{"compound": "copper(I) perrhenate", "space_group": "No. 227", "method": "LAK", "calculated band gap [eV]": 1.84}
{"compound": "SiO2", "space_group": "P6222", "system": "-2.4% biaxial strain in the (10-10) plane", "method": "non-SCC DFTB (tight binding)", "energy relative to the unstrained cell [meV/atom]": 10.24, "mean in-plane stress, positive in tension [GPa]": -5.263}
{"compound": "AgCuIn4", "space_group": "I422", "system": "-3% biaxial strain in the (110) plane, other dimensions held", "method": "DFT (PBEsol)", "remark": "doubtful", "energy relative to the unstrained cell [meV/atom]": 20.19}
{"compound": "W3Ti2CN4", "space_group": "No. 156", "system": "-1.5% (0001) biaxial strain", "method": "DFT (PBEsol)", "strain normal to the (0001) plane [%]": 0.609}
{"compound": "Nb7TiN8", "space_group": "No. 47", "method": "DFT (PBEsol)", "volume [Å³ per atom]": 10.4}
{"compound": "GaSrGeH", "space_group": "No. 156", "system": "+2% (10-10) biaxial strain", "method": "PET-OMat-S+D3(BJ) (machine-learned potential)", "energy relative to the unstrained cell [meV/atom]": 4.943, "mean in-plane stress, positive in tension [GPa]": 2.016}
{"compound": "PtSTe", "space_group": "No. 187", "method": "rev-vdW-DF2", "formation energy [eV per atom]": 0.00}
{"compound": "AgTi2", "space_group": "No. 139", "method": "r2SCAN meta-GGA", "density of states within about 0.2 eV of the Fermi level [states/eV per atom]": 0.616, "mean Fermi velocity [10⁵ m/s]": 3.643}
{"compound": "body-centered cubic ruthenium metal", "method": "DFT (PBEsol)", "remark": "doubtful: the cell is unstable against strain in DFT", "elastic constant C11 [GPa]": 62.91, "elastic constant C12 [GPa]": 441.1, "elastic constant C44 [GPa]": 198.3}
{"compound": "SrBaZr2O6", "space_group": "P4/mmm", "method": "DFT (PBE)", "volume [Å³ per atom]": 14.8}
{"compound": "InTe", "system": "sheet, -1% biaxial strain in its plane", "method": "DFT (PBE)", "lowest optical phonon at the zone centre (negative if imaginary) [cm⁻¹]": 31.23}
{"compound": "ZrSnSe4", "space_group": "P-3m1", "method": "DFT (PBE)", "remark": "doubtful: it includes the strain energy of another functional's geometry", "formation energy [eV per atom]": -0.84}